formula  symmetry  method  computed band gap [eV]  measured
triclinic Nb<sub>4</sub>K<sub>2</sub>O<sub>11</sub>  P1, No. 1  GGA-PBEsol  2.32  -
Ti6Fe24AlSi17  Immm  r²SCAN  0.00  -
Sn3GeTe4  Cm  r²SCAN+rVV10  0.25  -
rhombohedral HfMgSe<sub>3</sub>  R-3, No. 148  r²SCAN+rVV10  1.59  -
tetragonal GaHf<sub>2</sub>Sb<sub>3</sub>  P-4m2, No. 115  HSE  0.00  -
monoclinic TeS<sub>7</sub>  P2<sub>1</sub>/c, No. 14  HSE  2.51  -
tetragonal CoV<sub>2</sub>H<sub>6</sub>  I4/mmm, No. 139  r²SCAN  0.00  -
tetragonal tellurium(IV) oxide  I-42d, No. 122  HSE  3.06  TeO2 (α, P41212): optical gap = 3.75 eV
monoclinic Co<sub>2</sub>BiYSe<sub>5</sub>  C2, No. 5  r²SCAN+rVV10  0.46  -
orthorhombic barium monoferrite  Cmc2<sub>1</sub>, No. 36  HSE  4.68  -
tetragonal CdBaSbCl  P4/nmm, No. 129  r²SCAN  0.14  -
GaGe14Sb  F-43m  r²SCAN  0.00  -
BaBiMgOsO6  R3  HSE  2.10  -
FrFe2Cl7  C2/m  r²SCAN+U  2.01  -
LiBe2AlO4  R-3m  HSE  9.02  -
orthorhombic Sn<sub>2</sub>LiK<sub>4</sub>N<sub>3</sub>  P2<sub>1</sub>2<sub>1</sub>2<sub>1</sub>, No. 19  r²SCAN  0.36  -